DFT results

## GdLuO3 in R-3, rhombohedral
DFT-HSE06 results
calculated electronic band gap: 5.70 eV